First-principles data

Within r²SCAN+rVV10, LiInTe [No. 166] is found to have an average volume per atom of 27 Å3/atom.

Within r2SCAN meta-GGA, nickel diphosphide [No. 15] is found to have an average volume per atom of 15 Å3/atom.

TiNb15Co16Ge12Si4 [I-43m] was studied in revTPSS, where its average volume per atom equals 15 Å3/atom.

Within r2SCAN meta-GGA, Mo2GaB2 [I-4m2] is found to have an average volume per atom of 11 Å3/atom.

MnPtCd [No. 44] was studied in r2SCAN meta-GGA, where its average volume per atom equals 17 Å3/atom.

Within DFT (PBEsol), LiCu4O5 [No. 87] is found to have an average volume per atom of 9 Å3/atom.

HfNi6InGa6 [No. 166] was studied in r²SCAN+rVV10, where its average volume per atom equals 14 Å3/atom.

Within r²SCAN+rVV10, PdAlTe4 [No. 10] is found to have an average volume per atom of 26 Å3/atom.

GdAg24AlRh6F48 [No. 1] was studied in r2SCAN meta-GGA, where its average volume per atom equals 14 Å3/atom.

Ta7Si5As6Se [No. 115] was studied in r2SCAN meta-GGA, where its average volume per atom equals 16 Å3/atom.

CuMn15Se15At [Cm] was studied in HSE06 hybrid DFT, where its average volume per atom equals 26 Å3/atom.

Cs2Y2Ti3O10 [C2/c] was studied in r²SCAN+U+rVV10, where its average volume per atom equals 14 Å3/atom.

NaZr8Al2Bi4N4 [Pm] was studied in r2SCAN meta-GGA, where its average volume per atom equals 20 Å3/atom.

TaRu2 [No. 139] was studied in r2SCAN meta-GGA, where its average volume per atom equals 15 Å3/atom.

Within r²SCAN+rVV10, Cs4PtSn9 [No. 186] is found to have an average volume per atom of 49 Å3/atom.

Within HSE06 hybrid DFT, Sr3Lu(BO3)3 [No. 1] is found to have an average volume per atom of 13 Å3/atom.

Ba2LuHfHO5 [No. 63] was studied in r2SCAN meta-GGA, where its average volume per atom equals 15 Å3/atom.

Within rev-vdW-DF2, Pt2Br3F5 [No. 2] is found to have an average volume per atom of 19 Å3/atom.

Within HSE06 hybrid DFT, Ba3BiBO3 [No. 194] is found to have an average volume per atom of 25 Å3/atom.

Within r²SCAN+rVV10, CsRb2VSe3S [No. 62] is found to have an average volume per atom of 33 Å3/atom.

Within HSE06+D3, Tl2Bi4PtO8 [No. 2] is found to have an average volume per atom of 18 Å3/atom.

MgTi3CN3 [No. 221] was studied in r2SCAN meta-GGA, where its average volume per atom equals 10 Å3/atom.

ordered Sn0.5Ge0.5O2 [No. 65] was studied in r2SCAN meta-GGA, where its average volume per atom equals 11 Å3/atom.

TlHg3TiTa3O14 [No. 166] was studied in r²SCAN+rVV10, where its average volume per atom equals 13 Å3/atom.